{"formula": "ordered K0.5Na0.5SnCl3", "sg": "No. 146", "case": "neutral sodium-on-tin antisite defect (6-fold site), 30 atoms per supercell, pure elements as reference", "xc": "DFT-LDA", "remark": "doubtful: it includes the strain energy of another functional's geometry", "defect formation energy [eV]": -1.0}
{"formula": "ordered Sn0.25Ge0.75Te", "sg": "No. 6", "case": "neutral hydrogen interstitial, 32 atoms per supercell, pure elements as reference", "xc": "r2SCAN+rVV10", "defect formation energy [eV]": 1.0}
{"formula": "ordered Sn0.25Ge0.75Se0.875Te0.125", "sg": "No. 6", "case": "neutral germanium vacancy defect (site 5 of 6), 32 atoms per supercell, pure elements as reference", "xc": "HSE06 hybrid DFT", "remark": "doubtful: it includes the strain energy of another functional's geometry", "defect formation energy [eV]": 2.0}
{"formula": "Ni2AuAgSn4", "sg": "No. 12", "case": "neutral gold-on-nickel antisite defect, 32 atoms per supercell, pure elements as reference", "xc": "HSE06 hybrid DFT", "remark": "doubtful: it includes the strain energy of another functional's geometry", "defect formation energy [eV]": 0.5}
{"formula": "LaPtCu4", "sg": "No. 216", "case": "neutral platinum vacancy defect, 24 atoms per supercell, pure elements as reference", "xc": "OFR2", "remark": "doubtful: it includes the strain energy of another functional's geometry", "defect formation energy [eV]": 2.0}
{"formula": "Pt9Sn2Bi", "sg": "No. 123", "case": "neutral bismuth-on-platinum antisite defect (site 4 of 4), 24 atoms per supercell, pure elements as reference", "xc": "r2SCAN meta-GGA", "defect formation energy [eV]": 2.2}
{"formula": "CoCu2Al3", "sg": "No. 156", "case": "neutral cobalt-on-aluminum antisite defect (next to 9 Al and 3 Co), 54 atoms per supercell, pure elements as reference", "xc": "r2SCAN meta-GGA", "defect formation energy [eV]": 0.1}
{"formula": "CuRh2O4", "sg": "No. 227", "case": "neutral rhodium vacancy defect, 28 atoms per supercell, pure elements as reference", "xc": "r2SCAN meta-GGA", "defect formation energy [eV]": 1.9}
{"formula": "Nb2Ru3Sn2", "sg": "R3m", "case": "neutral Ru interstitial, 28-atom cell, from the pure elements", "xc": "r2SCAN meta-GGA", "defect formation energy [eV]": 0.8}
{"formula": "Ca2MgSbBi", "sg": "Cmc21", "case": "neutral Sb vacancy, 30-atom cell, from the pure elements", "xc": "optB86b-vdW", "remark": "doubtful: it includes the strain energy of another functional's geometry", "defect formation energy [eV]": 3.5}
{"formula": "FrAgF5", "sg": "No. 12", "case": "neutral fluorine vacancy defect (site 2 of 3), 28 atoms per supercell, pure elements as reference", "xc": "HSE06 hybrid DFT", "remark": "doubtful: it includes the strain energy of another functional's geometry", "defect formation energy [eV]": 1.0}
{"formula": "Al5Sb3Te3", "sg": "No. 25", "case": "neutral tellurium-on-antimony antisite defect (site 2 of 2), 44 atoms per supercell, pure elements as reference", "xc": "MACE-MPA-0+D3(BJ) (machine-learned potential)", "defect formation energy [eV]": -0.2}